Simulation summary

Formula  Space group  System  Functional  Remark  net μ_spin per cell [Bohr magnetons]  Maximum atom-resolved spin moment [Bohr magnetons]
Al4GaN5  R-3m  neutral N vacancy (site 2 of 3), 40-atom cell  PBEsol  doubtful  0.309  0.011